DFT results

crystal & system & method & remark & result \\
\hline
elementary step CH2CHCHCH2O* + O* → CH2CHCCH2O* + OH* on Ru(10-15) & - & optB88-vdW//rev-vdW-DF2 & not checked against measurements & energy change of the surface reaction, each species adsorbed on its own 0.46 eV \\
amorphous SiO2 film surface with an areal OH density of 4.1/nm² & reaction O-H* + MoO2Br2 → O-MoO2Br* + HBr at a full inhibitor layer of bis(dimethylamino)dimethylsilane (bound by SiMe2(NMe2)2 + H* → SiC4H12N* + C2H7N; 2.1 per nm²), A = 1.45 nm² per cell & optB88-vdW//r²SCAN+rVV10 & not checked against measurements; one patch of a glass that a learned potential made; the slab has a lower form & reaction energy to the adsorbed products, relative to the separated reactants -0.19 eV; reaction energy from the separated reactants to the separated products -0.10 eV \\
the reaction Mo(PF2)(PF3)2* → Mo(PF3)2* + PF2* on Mo(110) & - & optB88-vdW//rev-vdW-DF2 & this method puts whole depositions too far uphill & energy change of the surface reaction, each species adsorbed on its own -1.02 eV \\
the reaction CH3* → CH2* + H* on Ir(111) & - & optB88-vdW//rev-vdW-DF2 & not checked against measurements & energy change of the surface reaction, each species adsorbed on its own 0.00 eV \\
reaction cyclo[C(CHC)CHCHCHCH]* → CHCHCHC(CH)CHC* on Rh(111) precovered with 3.0 I per nm² & in-plane cell area 1.01 nm² & optB88-vdW//rev-vdW-DF2 & not checked against measurements & energy change of the surface reaction, each species adsorbed on its own 0.95 eV \\
amorphous HfO2 film surface with an areal OH density of 6.7/nm² & reaction O-H* + MoO2Cl2 → O-MoO2Cl* + HCl, A = 1.19 nm² per cell & rev-vdW-DF2//r²SCAN+rVV10 & not checked against measurements; one patch of a glass that a learned potential made & reaction energy to the adsorbed products, relative to the separated reactants -0.90 eV; reaction energy from the separated reactants to the separated products -0.58 eV; desorption energy E_des of the gas-phase product 0.32 eV \\
reaction SiBr* → Br* + Si* on Si-terminated HfSi(210) (axes b < c < a) & - & RPBE//rev-vdW-DF2 & not checked against measurements & energy change of the surface reaction, each species adsorbed on its own -0.50 eV \\
amorphous TiO2 film surface with an areal OH density of 4.1/nm² & reaction O-H* + Hf(NMe2)4 → O-Hf(NMe2)3* + HNMe2 (Hf(NMe2)4 = tetrakis(dimethylamido)hafnium) at a full inhibitor layer of 3-hexyne (bound by hexyne + H* → C6H11*; 2.7 per nm²), less one molecule per cell,, A = 1.46 nm² per cell & HSE06-D3(BJ)//r²SCAN+rVV10 & not checked against measurements; one patch of a glass that a learned potential made; the separated products may be too high & reaction energy from the separated reactants to the separated products -1.87 eV \\
clean W(110) surface & reaction MoCl5 → MoCl4* + Cl* at a full inhibitor layer of 1-hexyne (bound by BuCCH → C6H9* + ½ H2; 5.4 per nm²), less one molecule per cell,, A = 1.48 nm² per cell & optB88-vdW//r²SCAN+rVV10 & not checked against measurements; other bonds change too; the inhibitors move aside, over an unknown barrier & reaction energy to the adsorbed products, relative to the separated reactants -0.82 eV \\
H-terminated Si(100)-(2×1), one H per surface dimer atom & reaction aniline → NHPh* + H* (by N-H scission, opening one of the surface's Si-Si bonds), A = 1.18 nm² per cell & HSE06-D3(BJ)//r²SCAN+rVV10 & not checked against measurements & reaction energy to the adsorbed products, relative to the separated reactants -0.64 eV \\
surface reaction Ti(NH)Br3_ads → TiNBr3_ads + H_ads on TiN(100), N/Ti termination & - & r²SCAN+rVV10//rev-vdW-DF2 & this method puts whole depositions too far uphill & energy change of the surface reaction, each species adsorbed on its own 0.86 eV \\